Simulation summary

gaseous Bi(NH2)3, name: triamidobismuth by binary-encounter-Bethe (BEB) theory on G0W0 levels//ωB97X-D3(BJ) (remark: not checked against measurements) -> total electron-impact ionization cross section at 70 eV 13.7 Å², total electron-impact ionization cross section at 100 eV 13.2 Å², total electron-impact ionization cross section at 200 eV 10.3 Å², total electron-impact ionization cross section at 500 eV 5.96 Å², total electron-impact ionization cross section at 1000 eV 3.59 Å²